DFT results

With HSE06-D3(BJ)//r2SCAN+rVV10, we obtain for the etch step (*O)2Si(OH)2 + H2O(g) + H2O(g) → (*O)Si(OH)3 + *OH + H2O(g) (H2O breaking the Si-O back bond, with a second H2O as the proton's relay; once the site has reacted with 1 H2O) on amorphous SiO2 with 1.4 free OH per nm² (at the Si that starts bonded to O at 1.61, O at 1.62, O at 1.63 and O at 1.63 Å, whose 1.63 Å bond breaks, 1.45 nm² cell) (remark: one patch of a glass that a learned potential made; one site of one small amorphous model; the surface is metastable, as it has a lower form) a calculated pre-reaction bandgap of the thin slab with surface states of 6.86 eV, an E_HOMO − E_vac of the slab before reaction of -8.57 eV, a pre-reaction lowest unoccupied energy level of the slab with respect to vacuum of -1.71 eV, a calculated band gap E_g of the thin slab after reaction (surface states included, any gas-phase product removed) of 6.95 eV, a position of the slab's highest occupied electronic level after the step and loss of any gaseous product (vacuum level set to zero) of -9.12 eV and a slab LUMO energy vs. vacuum after reaction, with any gas-phase product removed of -2.17 eV.